DFT results

[r²SCAN] CaZn4Sn3 [P4/mmm]: plasma energy ħω_p = 4.35 eV, Fermi velocity vF (rms) = 7.47 ×10⁵ m/s, product of resistivity and mean free path = 20.6 ×10⁻¹⁶ Ω m², minimum plasma frequency = 3.48 eV, maximum plasma energy ħω_p = 4.73 eV, ρ × λ (best axis) = 18.3 ×10⁻¹⁶ Ω m²
[r²SCAN] Sc3Y [#194]: Sc–Sc nearest-neighbor distance = 3.29 Å, shortest Y–Sc bond length = 3.38 Å